Computed values

formula & symmetry & theory & remark & formation energy from the elements [eV/atom] \\
\hline
hexagonal Sn$_{6}$PdSe$_{2}$ & P$\bar{6}$2m, #189 & DFT-r2SCAN & - & 0.00 \\
tetragonal CaPt$_{2}$ZnGa & P4/nmm, #129 & DFT-PBEsol & - & -0.79 \\
cubic BaPtSn & P2$_{1}$3, #198 & DFT (LDA) & doubtful: it includes the strain energy of another functional's geometry & -0.82 \\
C4 Fe4 U1 & I4/m & BEEF-vdW & doubtful: it includes the strain energy of another functional's geometry & 0.02 \\